C [Fd-3m], Bi migration by the vacancy mechanism, path: the lowest for long-range travel, on C's site, paired with a vacancy of C, charge -1 | r2SCAN (remark: depends on the cell's size; this method missed its lab check) | pressure derivative of the migration barrier, dE_m/dP 6.1 Å3 | strain derivative of the migration barrier for biaxial strain in the (001) plane (tensile positive), minimum over orientations -520 meV/% | dE_m/dε for in-plane biaxial strain, (001) plane (ε > 0 in tension, max. over orientations) 114 meV/% | min. dE_m/dε over orientations (uniaxial stress ∥ [110], tensile ε > 0) -256 meV/% | largest (most positive) strain coefficient of the migration energy among orientations, under uniaxial tension along [110] 367 meV/%
Nb2N [P-31m], Os migration by the interstitial mechanism | PBEsol on r2SCAN geometries (remark: not checked against measurements) | E_m in the (001) plane 2.08 eV | migration energy for three-dimensional diffusion 3.04 eV | formation energy of the highest transition state for Os migration, referenced to bulk Os 7.53 eV
melt-quenched amorphous InGaZnO4 (quench rate 3 K/ps), Zn atom (bonded to 5 O; 3.89 Å from the defect) at interstitial H (charge -1; as a hydroxyl; nearest metals Ga at 2.4 Å, Ga at 2.4 Å, Zn at 2.6 Å, Ga at 3.2 Å and Ga at 3.3 Å) | r2SCAN (remark: not checked against measurements; a learned potential made the glass; it may ionize in a larger cell; metals trap two of the electrons, and in HSE06 such forms are almost never as stable as charge +1; without the cell's charged background, about 0.2 eV higher per unit of positive charge; with the core hole its sign may differ) | ΔE_B(Zn 1s, initial state) with respect to the pristine-film Zn average 0.01 eV | initial-state Zn 1s core-level binding energy shift relative to the same atom in the defect-free structure 0.17 eV
adsorbed Al monomer at a type-B step (triangular microfacet) on Pt(111) | transition-state theory on r2SCAN+rVV10 with PBEsol's prefactor (remark: this method missed its lab check on barriers; the slab's magnetism may be an artefact; the prefactor is assumed, and may be tenfold off) | push-out rate per path for descending the step at 25 °C 1.1e+07 s⁻¹ | push-out rate per path for descending the step at 100 °C 1.4e+08 s⁻¹ | push-out rate per path for descending the step at 250 °C 2.8e+09 s⁻¹ | push-out rate per path for descending the step at 400 °C 1.4e+10 s⁻¹
gas-phase ligand-exchange reaction SnH2(CH3)2 + BH3 → SnH3(CH3) + BH2CH3 | PW6B95-D3(BJ)//ωB97X-D3(BJ) (remark: not checked against measurements) | activation enthalpy ΔH‡ at 298 K for the singlet pathway from isolated reactants 20.4 kJ/mol
In-N bond breaking by H2O in the water-solvated In(OH)F(H2O)-NHIn(OH)2(H2O) cluster model of InN, 3 further explicit waters, in pure water, hydrolysis | LC-ωPBE-D3(BJ)/SMD//B3LYP-D4 (remark: this method missed its lab check; the metal has fewer neighbors than in many solids, so may react far more easily than its film; the metal may hold too few waters; ωB97M-V's barriers on metals are below measured ones; forms with a further bridge, which can be much lower, were left out) | activation free energy at 25 °C (largest rise from the reactants or any earlier minimum) 63.9 kJ/mol | log10 of the per-bond transition state theory rate in s⁻¹ at 25 °C in pure H2O 1.6
N2H4 adsorbed on hydroxylated β-Ga2O3(010), with 5.8 terminal OH and 5.8 bridging OH per nm², coverage 0.73 per nm², intact | RPBE-D3//r2SCAN+rVV10 (remark: not checked against measurements) | adsorption energy E_ads (negative = exothermic) -1.37 eV
α-Al2O3 [R-3c, no. 167], Y(Al)-Hf(Al) pair, in its lowest form at each charge | DD-r2SCAN (remark: not checked against measurements) | relaxation volume at charge +1, Fermi level at the top of the valence band 22.9 Å3 | relaxation volume of the defect with charge +1, electron chemical potential at the CBM 31.0 Å3 | slope of defect formation energy vs. (001) biaxial tensile strain, charge state +1, Fermi level at VBM -699 meV/% | strain coefficient of the formation energy for uniaxial stress along [100], tension positive, charge state q = +1, E_F = VBM -247 meV/%
second transition state in the aqueous cleavage of the Si-O bond of Si(NH2)3-OSiH3 (a cluster model of silicon oxynitride) by HF with H3PO4, 3 further explicit waters, etchant at 1 mol/L, its parts already together, associative path; at this point: H transfer | ωB97M-V/SMD//B3LYP-D4 | Wiberg index of the scissile Si–O bond to the leaving group 0.71 | intrinsic atomic orbital (IAO) charge on the Si center 1.83 e | intrinsic atomic orbital (IAO) charge of the departing oxygen -1.01 e
unsupported (111) nanosheet comprising 6 cationic layers of m-HfO2 (P21/c), bare, doped with 2 La for Hf and 1 O vacancy per 49 Å² cell, dopants in the outermost cation layer | LDA on r2SCAN+rVV10 geometries (remark: not checked against measurements) | La solution energy with hexagonal La2O3 as reactant and monoclinic HfO2 as product -0.793 eV per La | dopant-induced shift in the vacuum-level step ΔE_vac (dopant side minus far side) -0.63 eV
single Ta adatom on monolayer h-BN under 3% of biaxial tension | transition-state theory on rev-vdW-DF2 (remark: the same calculation in r2SCAN+rVV10 missed its lab check on barriers; the prefactor is assumed, and may be tenfold off) | per-path rate constant for hopping in the lowest-barrier direction at 25 °C 5.2e+09 s⁻¹ | per-path rate constant for hopping in the lowest-barrier direction at 100 °C 2.7e+10 s⁻¹ | per-path rate constant for hopping in the lowest-barrier direction at 250 °C 1.9e+11 s⁻¹ | per-path rate constant for hopping in the lowest-barrier direction at 400 °C 6.1e+11 s⁻¹
amorphous SiOₓ with x = 1.75 (modelled as Si40O70), reaction Si-Si + HBr → Si-Br + H-Si of one molecule with one Si-Si bond, at one 2.3 Å bond picked for a low product, with the attacked Si bonded to 3 O and 1 Si, and the leaving Si to 3 O and 1 Si at angles of 110°, 110° and 111° to the bond | PBE0-D3(BJ) on r2SCAN+rVV10 geometries (remark: the glass is a bond-switching model) | calculated band gap E_g at Γ of the pristine host (no molecule present) 6.37 eV | calculated Γ-point band gap of the supercell in the pre-reaction complex 6.38 eV | calculated E_g(Γ) at the transition state 5.61 eV | calculated zone-centre energy gap of the cell at the product geometry 6.35 eV
monolayer α-In2Se3-type In2Se2Te whose planes run Se, In, Te, In, Se from the bottom, in a form with sixfold metals and the middle anion off-centre, on the polar form's lattice | r2SCAN+rVV10 (remark: not checked against measurements) | energy relative to the polar form -52.33 meV per 5-atom cell
indium gallium oxide (amorphous, 1 In per 5 Ga), Ga atom (neighbours O at 1.85, 1.93, 1.95 and 2.05 Å; H at 1.65 Å; nearest metal Ga at 2.85 Å; 1.65 Å from the defect) at an O vacancy with two H 4.0 and 5.8 Å away (charge +2; as one H on metal and a hydroxyl; the missing O was bonded to 3 Ga; the metals nearest to the vacant site are Ga at 2.1 Å, Ga at 2.2 Å, Ga at 2.6 Å, Ga at 2.8 Å and Ga at 3.0 Å) | LAK ΔSCF on r2SCAN geometries (remark: not checked against measurements; a learned potential made the glass; includes a lasting rearrangement of the glass; without the cell's charged background, about 0.2 eV higher per unit of positive charge) | XPS chemical shift ΔE_b of the Ga 2p level relative to its mean in the defect-free film 0.16 eV
gaseous Ni(allyl)(hfac), name: (allyl)(hexafluoroacetylacetonato)nickel | G0W0@ωB97X-D3(BJ)//ωB97X-D3(BJ) (remark: not checked against measurements) | binding energy of occupied level 7, counted from the highest, with levels of like energy grouped 11.5 eV | binding energy of occupied level 8, counted from the highest, with levels of like energy grouped 12.0 eV | binding energy of occupied level 9, counted from the highest, with levels of like energy grouped 12.5 eV | binding energy of occupied level 10, counted from the highest, with levels of like energy grouped 13.9 eV | binding energy of occupied level 11, counted from the highest, with levels of like energy grouped 13.9 eV | binding energy of occupied level 12, counted from the highest, with levels of like energy grouped 14.3 eV
reaction Ru(hfac)2(CO)2* → Ru(hfac)(CO)2* + hfac* on Ru(0001) precovered with 5.0 H per nm², 1.59 nm² cell, hfac: hexafluoroacetylacetonate | RPBE//rev-vdW-DF2 (remark: the search may have missed a lower arrangement of the layer; the clean surface was searched harder than the layer; DFT didn't follow the whole path; the clean surface's value is doubtful; it binds differently on the clean surface; the top lies below the separated reactants or products) | transition-state energy relative to that on the clean surface, both referenced to the gas phase 0.24 eV